Computed values

1. 4H-silicon carbide, Asᵢ center, 4H, q = 0, 1 unpaired electron, 1×10²⁰ cm⁻³, averaged over crystal directions: r2SCAN + T-matrix and Boltzmann transport (remark: this method missed its lab check; leaves out scattering by the defect's spin or reorientation) lattice thermal conductivity at 300 K (free paths limited by boundaries to 20 nm) 21.1 W/(m K), lattice thermal conductivity at 300 K (free paths limited by boundaries to 100 nm) 39.1 W/(m K), lattice thermal conductivity at 300 K (free paths limited by boundaries to 1000 nm) 63.3 W/(m K)
2. ZnInGaO4 in R3m, Pb on In's site, ordered model, charge +1, no free-carrier scattering, 1e20 defects/cm³, averaged over directions: r2SCAN + T-matrix and Boltzmann transport (remark: this method missed its lab check on dopants that give free carriers; the defect's scattering is probably a little low; the real, disordered material conducts heat much less well) lattice thermal conductivity at 300 K (free paths limited by boundaries to 20 nm) 5.32 W/(m K), lattice thermal conductivity at 300 K (free paths limited by boundaries to 100 nm) 9.14 W/(m K), lattice thermal conductivity at 300 K (free paths limited by boundaries to 1000 nm) 15.0 W/(m K)